r2SCAN meta-GGA gives the (Au_Si–O_i) defect complex in diamond cubic silicon (#227) (Cs geometry, charge q = 0) a mean O–Si distance over 2 neighbors of the defect O atom in a 64-site cell with one k-point of 1.630 angstrom and a total spin magnetic moment of 1 Bohr magnetons. r2SCAN+rVV10 predicts that HfO2 (polar orthorhombic, Pca2_1) co-doped with Al on 6.25% and Ti on 3.12% of cation sites, with charge-compensating vacancies on 1.56% of the O sublattice (fully relaxed (zero stress), one Hf29Al2TiO63 SQS realization, single ferroelectric domain, Voigt axes 1 ∥ long lattice vector and 3 ∥ P counted from fluorite) (remark: not checked against measurements) has an effective piezoelectric coefficient d33,f of a clamped film along c of -3.95 pm/V. HISS gives interstitial hydrogen near the interface between amorphous ZrO2 and the underlying amorphous SiO2 (host a-SiO2, depth from interface 1: 1.3 Å, bonded neighbors: 1 O at q = +1, 1 Si at q = -1) (remark: one site in one model; one charge is only metastable; the H stays a proton, with its electrons on the stack's own atoms; the same calculation in HSE06 missed its lab check) an ε(+1/0) − E_VBM, a-ZrO2 of 5.90 eV. r2SCAN meta-GGA gives a Zn atom (bonded to 4 O; 3.58 Å from the defect) at an O vacancy (charge +2; the missing O was bonded to 1 In and 3 Zn; nearest metals Zn at 2.0 Å, Zn at 2.0 Å, Zn at 2.3 Å, In at 2.4 Å and In at 3.3 Å) in amorphous mixed oxide of indium, gallium and zinc in the atomic proportions 1:1:2 (remark: not checked against measurements; a learned potential made the glass; includes a lasting rearrangement of the glass; without the cell's charged background, about 0.2 eV higher per unit of positive charge; with the core hole its sign may differ) an initial-state chemical shift of the Zn 1s binding energy from its mean in the defect-free film of -0.04 eV and an initial-state zinc 1s core-electron binding energy minus that of the same atom without the defect of 0.26 eV. ωB97M-V//ωB97X-D3(BJ) predicts that the gas-phase dissociative ionization e⁻ + SnH(OH)3 → Sn(OH)3 + H⁺ + 2 e⁻ (remark: not checked against measurements) has a thermodynamic energy threshold E_thr at 0 K of 16.49 eV. transition-state theory on HSE06-D3(BJ)//r2SCAN+rVV10 gives the reaction O-H* + CoCp(CO)2 → O-Co(CO)2* + CpH (CoCp(CO)2 = dicarbonyl(cyclopentadienyl)cobalt) on amorphous SiO2 with 4.1×10¹⁴ OH/cm² (1.45 nm² slab cell, gas phase at 10 Pa) (remark: not checked against measurements; one patch of a glass that a learned potential made; other bonds change too; the slab has a lower form) an Arrhenius activation energy for desorption of the gaseous product at 250 °C of 0.55 eV and a common logarithm of k_des in s⁻¹ for the volatile product at 250 °C of 10.9. ωB97M-V//r2SCAN+rVV10 predicts that the reaction H(g) + H* → H2(g) (abstraction by a radical) at a surface N adatom on H-covered 2×2 GaN(0001) with adsorbed N adatoms (in-plane supercell area 1.05 nm²) (remark: not checked against measurements) has a reactant adsorption energy (negative if bound) of 0.08 eV, an E(separated products) − E(separated reactants) of 0.44 eV, a pre-desorption reaction energy, from separated reactants to adsorbed products of 0.38 eV and an energy needed to release the adsorbed product into the gas phase of 0.05 eV. r2SCAN meta-GGA gives W at the coincidence interface of Mo(110) with β-Si3N4(0001) (one solute atom per 1.05 nm², matched at 15:2 surface cells, rotated by 19.5°, Si3N4 strained by 3.6% and 1.5%) (remark: not checked against measurements; an idealized interface, with no sites tried inside the Si3N4; may not be fully relaxed; includes a transfer of charge that parted faces wouldn't have) a surface segregation energy, substitutional solute in bulk Mo to the Si3N4 fracture surface, negative if bound of 1.89 eV.